Calculated properties

Within DFT-PBEsol, Cl6 Li2 Rb1 Sb1 (space group R-3) is found to have a G$_{Hill}$ of 7.73 GPa, an aggregate Young's modulus Y (VRH) of 19.86 GPa, a stiffness matrix element C11 of 32.47 GPa, a stiffness matrix element C12 of 10.60 GPa and a stiffness matrix element C13 of 7.60 GPa. ordered IrAl$_{0.5}$Ga$_{0.5}$ (space group Fm-3m) was studied in PET-MAD-S 1.6 (machine-learned potential), where its G$_{Hill}$ equals 97.34 GPa, its aggregate Young's modulus Y (VRH) equals 252.8 GPa, its stiffness matrix element C11 equals 306.2 GPa, its stiffness matrix element C12 equals 161.0 GPa, its stiffness matrix element C44 equals 118.4 GPa and its Poisson's ratio (Voigt–Reuss–Hill average) equals 0.299. TiPdNiAl (space group P-6m2) was studied in PET-OMat-S (machine-learned potential), where its G$_{Hill}$ equals 50.08 GPa, its aggregate Young's modulus Y (VRH) equals 135.0 GPa, its stiffness matrix element C11 equals 231.5 GPa, its stiffness matrix element C12 equals 114.2 GPa, its stiffness matrix element C13 equals 97.48 GPa and its stiffness matrix element C33 equals 253.6 GPa. Ag1 Al5 Co2 Ni2 (space group Amm2) was studied in PET-OMat-S (machine-learned potential), where its G$_{Hill}$ equals 65.45 GPa, its aggregate Young's modulus Y (VRH) equals 171.2 GPa, its Poisson's ratio (Voigt–Reuss–Hill average) equals 0.307, its longitudinal sound velocity v$_l$ (polycrystalline) equals 6.144 km/s, its polycrystalline shear wave velocity equals 3.240 km/s and its Debye temperature from elastic wave velocities equals 461.9 K.